Sr₅Sn₂P₆ (Pbam) by r2SCAN+rVV10 → average on-site force constant of Sr 73 N/m, average on-site force constant of Sn 168 N/m, average on-site force constant of P 104 N/m